- α-cristobalite SiO<sub>2</sub>(101) surface with 4.9 OCH<sub>3</sub> groups per nm², reaction OMe* + BuSH → SBu* + MeOH (BuSH = butanethiol), 1.63 nm² cell: r2SCAN+rVV10 length of the new S-Si bond in the product 2.10 Å